CaRhCl6 [R-3], +2.25% shear strain between [0001] and [11-20]; DFT-PBEsol; calculated band gap: 0.00 eV